DFT results

Formula & Space group & Case & Method & Result \\
\hline
TaTe5 & No. 63 & Va_Te (q = 0) defect (6-fold site), periodic cell with 36 atoms & TM & density of states within about 0.4 eV of the Fermi level 0.424 states/eV per atom \\
Sc3Pd2Al3Si & P31m & neutral Pd-on-Sc antisite, 54-atom cell & r2SCAN+D3(BJ)-ATM & density of states within about 0.4 eV of the Fermi level 0.412 states/eV per atom \\
CaGe3Rh6Sb & No. 187 & B_i (q = 0) defect, periodic cell with 33 atoms & optB88-vdW & density of states within about 0.4 eV of the Fermi level 0.399 states/eV per atom \\
MoS2SeTeTi & No. 6 & - & OFR2 & density of states within about 0.4 eV of the Fermi level 0.556 states/eV per atom \\
NNbRu & No. 129 & - & r2SCAN & density of states within about 0.4 eV of the Fermi level 0.612 states/eV per atom; shear modulus (Hill average) 155.8 GPa; Young's modulus (Hill average) 398.1 GPa; elastic constant C11 521.9 GPa; elastic constant C12 260.4 GPa; elastic constant C13 175.0 GPa \\
NiAs-type palladium monotelluride & - & - & AM05 & density of states within about 0.4 eV of the Fermi level 0.510 states/eV per atom \\
IrMg4Zn & No. 87 & Rh_Ir defect, 1 in every 10 substituted & PBEsol & density of states within about 0.4 eV of the Fermi level 0.432 states/eV per atom \\
ScTe & P63/mmc & N substituting for Te (site 2 of 2), 1 in 16 & PBEsol & density of states within about 0.4 eV of the Fermi level 0.625 states/eV per atom \\
Cu2LaO4Sb2Se2 & No. 139 & Co_Cu defect, 1 in every 8 substituted & r2SCAN+rVV10 & density of states within about 0.4 eV of the Fermi level 0.237 states/eV per atom; spin polarisation near the Fermi level 2.16 %; net spin moment of the cell 2.656 μB; largest spin moment on one atom 2.196 μB \\
Ta4CoP & I422 & C substituting for P, 1 in 4 & r2SCAN-L & density of states within about 0.4 eV of the Fermi level 0.684 states/eV per atom \\
orthorhombic Al6Mn & - & Ag_Mn defect, 1 in every 6 substituted & LDA & density of states within about 0.4 eV of the Fermi level 0.334 states/eV per atom \\
Rh7Ru5 & No. 10 & - & HSE06 & density of states within about 0.4 eV of the Fermi level 0.737 states/eV per atom \\
TiNbWN3 & P3m1 & - & PBEsol & density of states within about 0.4 eV of the Fermi level 0.296 states/eV per atom \\
AgPd8Zn2 & No. 12 & Va_Pd (q = 0) defect (site 2 of 4), periodic cell with 33 atoms & WC & density of states within about 0.4 eV of the Fermi level 0.840 states/eV per atom \\
Chevrel-phase KMo6S8 & - & P_S defect (3-fold site), 1 in every 16 substituted & PBEsol & density of states within about 0.4 eV of the Fermi level 0.591 states/eV per atom \\
AlCo2Si2 & No. 164 & - & optB88-vdW & density of states within about 0.4 eV of the Fermi level 0.340 states/eV per atom \\
Ag5Al7 & No. 65 & Sn_Al defect (next to 7 Ag and 5 Al), 14.3% Sn substitution & rev-vdW-DF2 & density of states within about 0.4 eV of the Fermi level 0.295 states/eV per atom \\
lautite (AsCuS) & - & - & r2SCAN-L & density of states within about 0.4 eV of the Fermi level 0.083 states/eV per atom \\
Al2CoCu & No. 225 & Zn_Cu defect, 1 in every 8 substituted & LDA & density of states within about 0.4 eV of the Fermi level 0.494 states/eV per atom \\
GeSi3VW & No. 38 & Fe_W defect, 1 in every 6 substituted & PBEsol & density of states within about 0.4 eV of the Fermi level 0.348 states/eV per atom \\
Ba3MgSe8Y3 & No. 166 & P_Se defect (6-fold site), 1 in every 16 substituted & r2SCAN & density of states within about 0.4 eV of the Fermi level 0.165 states/eV per atom \\
CaIn2 & No. 194 & Ag_In defect, 25% Ag substitution & r2SCAN & density of states within about 0.4 eV of the Fermi level 0.459 states/eV per atom \\
CrTi3C3N & Cm & neutral C vacancy (site 1 of 3), 32-atom cell & PBEsol & density of states within about 0.4 eV of the Fermi level 0.383 states/eV per atom; spin polarisation near the Fermi level 1.50 %; net spin moment of the cell 0.221 μB; largest spin moment on one atom 1.598 μB \\
P4Pd4Zr3 & No. 71 & - & r2SCAN & density of states within about 0.4 eV of the Fermi level 0.362 states/eV per atom \\